r2SCAN ΔSCF on r2SCAN+rVV10 geometries gives a C atom (in C8H24N4Ta; bonded to 3 H and N; one of 8 alike) of the adsorbed product of the step Ta(NMe2)5 → Ta(NMe2)4* + NMe2* on bare monoclinic HfO2(-111) (coverage 0.76 per nm²) (remark: not checked against measurements; the product may have lower forms) a shift of the C 1s binding energy relative to C bonded to 3 H and N in gaseous Ta(NMe2)5 of 0.25 eV, an initial-state part of the C 1s shift (relative to C bonded to 3 H and N in gaseous Ta(NMe2)5) of 1.26 eV and a final-state (screening) part of the C 1s shift (relative to C bonded to 3 H and N in gaseous Ta(NMe2)5) of -1.01 eV.

PBEsol ΔSCF on r2SCAN+rVV10 geometries predicts that a C atom (in a molecule with no bond to the surface; bonded to 3 H and C; one of 3 alike) of intact adsorbed AsEt3 on α-cristobalite SiO2(101) with 4.9 single silanols per nm² (coverage 0.61 per nm²) (remark: not checked against measurements) has a core-level C 1s binding-energy shift (relative to C bonded to 3 H and C in gaseous AsEt3) of -0.37 eV.

HSE06 ΔSCF on r2SCAN+rVV10 geometries predicts that a C atom (in C7H6O; bonded to H and 2 C; one of 5 alike) of reacted benzaldehyde (inserted into a surface Si-N bond) on NH₂/NH-terminated a-Si₃N₄ (4.3 NH₂ nm⁻², 4.3 NH nm⁻²) (at a coverage of 0.86/nm²) (remark: not checked against measurements; one small patch, and a learned potential made the glass; the surface is metastable, as it has a lower form; other products may be lower) has a core-level C 1s binding-energy shift (relative to C bonded to H and 2 C in gaseous benzaldehyde, a mean over 5 such atoms) of -1.15 eV.

HSE06 ΔSCF on r2SCAN+rVV10 geometries gives a C atom (bonded to H and 2 C, and to Zr of the surface; one of 3 alike) of intact adsorbed MgCp2 on bare (1̄11) surface of monoclinic ZrO₂ (at a coverage of 0.75/nm²) (remark: not checked against measurements; partly dissociated, with a bond stretched by over 18%) a C 1s binding energy minus that of C bonded to H, 2 C and Mg in gaseous MgCp2 of -1.01 eV.

r2SCAN ΔSCF on r2SCAN+rVV10 geometries predicts that a C atom (bonded to 3 H and C; one of 6 alike) of intact adsorbed SiH2(NHtBu)2 on bare Si(100) p(2×2) surface with tilted dimers (at a coverage of 0.42/nm²) (remark: not checked against measurements; at best metastable, as a reacted form is lower) has a core-level C 1s binding-energy shift (relative to C bonded to 3 H and C in gaseous SiH2(NHtBu)2) of -0.54 eV, an initial-state part of the C 1s shift (relative to C bonded to 3 H and C in gaseous SiH2(NHtBu)2) of 1.11 eV and a final-state (screening) part of the C 1s shift (relative to C bonded to 3 H and C in gaseous SiH2(NHtBu)2) of -1.65 eV.